First-principles data

interphase-boundary diffusion of H along coincidence-matched Ir(111)/β-Si$_3$N$_4$(0001), 25:3 lattice match, 30° rotation, strains of 3.2% and 3.2% in Si$_3$N$_4$ by RPBE (remark: the same calculation in r2SCAN missed its lab check; an idealized interface; some host atoms leave their sites in the lowest form) => energy of interstitial H above the most favourable H configuration there 0.00 eV